Computed values

We ran r2SCAN molecular dynamics on the N PKA in silicon nitride (Si3N4) (beta-Si3N4, struck atom on a threefold rotation axis, 3 bonds to Si, box of 182 atoms at 0 K, initial kinetic energy 17.2 eV directed away from one bonding partner at approx. 3° to the bond line, 58° from the vector to a bonded atom, polar angle 92° from c, N atom 2.5 Å ahead and 1.2 Å off the recoil line, single simulation) and found that its number of vacant N sites left is 1, its number of vacant Si sites left is 0.00, its number of atoms left out of place (interstitial, shifted or on another element's site) is 2, its number of atoms that took a like atom's site is 1 and its final distance of the struck atom from its site is 3.0 Å.